Simulation summary

Na2YbWO4(PO4) (Ibca, no. 73) was studied in DFT-r2SCAN, where its mass density equals 5.08 g/cc. Within DFT-r2SCAN, Ca2Ni4ZnSn3 (P-4m2, no. 115) is found to have a mass density of 6.47 g/cc. V2WO6 (P4_2/mnm, no. 136) was studied in r2SCAN+U, where its mass density equals 6.61 g/cc. As measured, it has a density of 6.64 g/cm³ (trirutile, powder, X-ray density). Sn3(PO4)2 (C2/c, no. 15) was studied in DFT-r2SCAN, where its mass density equals 4.38 g/cc. Experiment gives Sn3(PO4)2 (amorphous) a density of 3.823 g/cm³ (290 K). Within DFT-r2SCAN, ScMgCo4 (F-43m, no. 216) is found to have a mass density of 6.27 g/cc. Within r2SCAN+U, Cu2MnSbO4 (P-3m1, no. 164) (remark: elastically unstable) is found to have a mass density of 5.51 g/cc. Within DFT-r2SCAN, Ba4BiSbO8 (Cmmm, no. 65) is found to have a mass density of 6.76 g/cc. Sr5W3O14 (Cc, no. 9) was studied in DFT-r2SCAN, where its mass density equals 6.39 g/cc. Within DFT-r2SCAN, Sr14Nb6O29 (P1, no. 1) is found to have a mass density of 4.86 g/cc. YZr2Co9 (R-3m, no. 166) was studied in DFT-r2SCAN, where its mass density equals 8.07 g/cc. Within DFT-r2SCAN, Sc2Ni3Cu4 (Fmmm, no. 69) (remark: elastically unstable) is found to have a mass density of 7.33 g/cc. Within r2SCAN+rVV10, Ba2Pt3AgSb4 (P-4m2, no. 115) is found to have a mass density of 9.87 g/cc. Within DFT-r2SCAN, BaO2 (Cmce, no. 64) is found to have a mass density of 5.31 g/cc. When BaO2 (tetragonal, I4/mmm) is measured, the density is 5.43 g/cm³. SrAg2GaSn (I4mm, no. 107) was studied in DFT-r2SCAN, where its mass density equals 6.91 g/cc and its bulk modulus equals 60.0 GPa. Within DFT-r2SCAN, Cu2TaF8 (P-3m1, no. 164) (remark: elastically unstable) is found to have a mass density of 5.28 g/cc. Within r2SCAN+rVV10, Ta3Se4S2 (P3m1, no. 156) is found to have a mass density of 7.73 g/cc.